{"formula": "amorphous Si3N4 with 4.3 NH2 and 4.3 NH per nm²", "case": "reaction N-H* + Ru(cymene)(chd) → N-Ru(cymene)(chd·H)* (Ru(cymene)(chd) = (1,3-cyclohexadiene)(p-cymene)ruthenium), 1.16 nm² cell, gas at 10 Pa", "xc": "transition-state theory on ωB97M-V//r²SCAN+rVV10", "remark": "r2SCAN+rVV10 missed its lab check on sticking probabilities; a lower path may exist; crowded by its periodic images; its edge-sharing tetrahedra may be unusually reactive; one patch of a glass that a learned potential made; the product can fall back, so it assumes a further step that takes 1 s; the slab has a lower form", "base-10 logarithm of the per-site net rate in s⁻¹ at 150 °C, assuming no competing reactions": -15.2, "base-10 logarithm of the per-site net rate in s⁻¹ at 250 °C, assuming no competing reactions": -15.2, "base-10 logarithm of the per-site net rate in s⁻¹ at 350 °C, assuming no competing reactions": -15.1, "base-10 logarithm of the per-site net rate in s⁻¹ at 450 °C, assuming no competing reactions": -15.1}
{"formula": "OH-terminated amorphous SiO₂ (4.1 OH nm⁻²)", "case": "reaction [C5H13O2Si]* + Ru(PhEt)(Et-chd) → [C5H13O2Si]Ru(PhEt)* + Et-chd (Ru(PhEt)(Et-chd) = (1-ethyl-1,4-cyclohexadiene)(ethylbenzene)ruthenium) at a full inhibitor layer of trimethoxy(propyl)silane (bound by Si(nPr)(OMe)3 + H* → SiC5H13O2* + CH4O; 2.8 per nm²), 1.45 nm² supercell, gas pressure 10 Pa", "xc": "transition-state theory on rev-vdW-DF2//r²SCAN+rVV10", "remark": "not checked against measurements; crowded by its periodic images; from a constrained structure, not a true saddle; one patch of a glass that a learned potential made; the constraint may raise the top; the slab has a lower form; the true top may be higher; with estimated vibrations", "base-10 logarithm of the per-site net rate in s⁻¹ at 150 °C, assuming no competing reactions": -33.3, "base-10 logarithm of the per-site net rate in s⁻¹ at 250 °C, assuming no competing reactions": -27.3, "base-10 logarithm of the per-site net rate in s⁻¹ at 350 °C, assuming no competing reactions": -23.3}
{"formula": "bare (0001) face of ruthenium", "case": "reaction Ta(NMe2)5 → Ta(NMe2)4* + NMe2* (Ta(NMe2)5 = pentakis(dimethylamido)tantalum) at a full inhibitor layer of acetic acid (bound by AcOH → C2H3O2* + ½ H2; 7.6 per nm²), 1.57 nm² supercell, gas pressure 10 Pa", "xc": "transition-state theory on rev-vdW-DF2//r²SCAN+rVV10", "remark": "not checked against measurements; a surface atom is drawn up, over an unknown barrier; from a constrained structure, not a true saddle; its electronic state is in doubt; the final products' energy is unknown; the top may be a constrained point on the way into the layer; with estimated vibrations", "base-10 logarithm of the per-site net rate in s⁻¹ at 150 °C, assuming no competing reactions": -68.5, "base-10 logarithm of the per-site net rate in s⁻¹ at 250 °C, assuming no competing reactions": -56.6, "base-10 logarithm of the per-site net rate in s⁻¹ at 350 °C, assuming no competing reactions": -48.5}
{"formula": "bare (110) face of tungsten", "case": "reaction Ru(EtCp)2 → C14H17Ru* + H* (by C-H scission; Ru(EtCp)2 = bis(ethylcyclopentadienyl)ruthenium) at a full inhibitor layer of butanal (bound by butanal → C4H7O* + ½ H2; 4.0 per nm²), less one molecule per cell,, 1.48 nm² supercell, gas pressure 10 Pa", "xc": "transition-state theory on r²SCAN+rVV10", "remark": "not checked against measurements; assumes that the H is carried off; with estimated vibrations", "base-10 logarithm of the per-site net rate in s⁻¹ at 150 °C, assuming no competing reactions": 4.2, "base-10 logarithm of the per-site net rate in s⁻¹ at 250 °C, assuming no competing reactions": 3.7, "base-10 logarithm of the per-site net rate in s⁻¹ at 350 °C, assuming no competing reactions": 3.1}
{"formula": "amorphous Al2O3 with 7.2 OH per nm²", "case": "reaction O-H* + Ru(EtCp)2 → O-Ru(EtCp)* + EtCpH (Ru(EtCp)2 = bis(ethylcyclopentadienyl)ruthenium) at a full inhibitor layer of butylphosphonic acid (bound by BuPO3H2 + OH* → PC4H10O3* + H2O; 5.4 per nm²), less one molecule per cell,, 1.11 nm² cell, gas at 10 Pa", "xc": "transition-state theory on ωB97M-V//r²SCAN+rVV10", "remark": "not checked against measurements; a structure isn't fully relaxed; from a constrained structure, not a true saddle; one patch of a glass that a learned potential made; the final products' energy is unknown; the reference layer relaxed to a lower form; the slab has a lower form; with estimated vibrations", "base-10 logarithm of the per-site net rate in s⁻¹ at 150 °C, assuming no competing reactions": -62.5, "base-10 logarithm of the per-site net rate in s⁻¹ at 250 °C, assuming no competing reactions": -51.0, "base-10 logarithm of the per-site net rate in s⁻¹ at 350 °C, assuming no competing reactions": -43.2}
{"formula": "bare (111) face of copper", "case": "reaction C2H3O2* → CH3* + CO2 at a full inhibitor layer of acetic acid (bound by AcOH → C2H3O2* + ½ H2; 6.7 per nm²), lateral cell area: 1.48 nm²", "xc": "transition-state theory on rev-vdW-DF2//r²SCAN+rVV10", "remark": "r2SCAN+rVV10 missed its lab check on layers' densities and losses; a surface atom is also pulled from its site; faster ways of decomposing weren't searched; with estimated vibrations", "base-10 logarithm of the per-site net rate in s⁻¹ at 150 °C, assuming no competing reactions": -15.5, "base-10 logarithm of the per-site net rate in s⁻¹ at 250 °C, assuming no competing reactions": -10.0, "base-10 logarithm of the per-site net rate in s⁻¹ at 350 °C, assuming no competing reactions": -6.3, "base-10 logarithm of the per-site net rate in s⁻¹ at 450 °C, assuming no competing reactions": -3.6}
{"formula": "clean, unfunctionalized surface of amorphous HfO₂", "case": "reaction SiMe3(NMe2) → SiMe3* + NMe2* (SiMe3(NMe2) = (dimethylamino)trimethylsilane), 1.19 nm² supercell, gas pressure 10 Pa", "xc": "transition-state theory on HSE06-D3(BJ)//r²SCAN+rVV10", "remark": "r2SCAN+rVV10 missed its lab check on sticking probabilities; a lower path may exist; one patch of a glass that a learned potential made", "base-10 logarithm of the per-site net rate in s⁻¹ at 150 °C, assuming no competing reactions": 1.8, "base-10 logarithm of the per-site net rate in s⁻¹ at 250 °C, assuming no competing reactions": 3.5, "base-10 logarithm of the per-site net rate in s⁻¹ at 350 °C, assuming no competing reactions": 4.0, "base-10 logarithm of the per-site net rate in s⁻¹ at 450 °C, assuming no competing reactions": 3.4}
{"formula": "clean TiN(100) surface", "case": "reaction Ru(EtCp)2 → C14H17Ru* + H* (by C-H scission, on the surface's metal atoms; Ru(EtCp)2 = bis(ethylcyclopentadienyl)ruthenium) at a full inhibitor layer of butanal (bound by butanal → C4H7O* + ½ H2; 5.6 per nm²), 1.78 nm² supercell, gas pressure 10 Pa", "xc": "transition-state theory on optB88-vdW//r²SCAN+rVV10", "remark": "not checked against measurements; a higher saddle may lie on the way; an unconfirmed saddle; assumes that the H is carried off; with estimated vibrations", "base-10 logarithm of the per-site net rate in s⁻¹ at 150 °C, assuming no competing reactions": -26.9, "base-10 logarithm of the per-site net rate in s⁻¹ at 250 °C, assuming no competing reactions": -21.9, "base-10 logarithm of the per-site net rate in s⁻¹ at 350 °C, assuming no competing reactions": -18.5}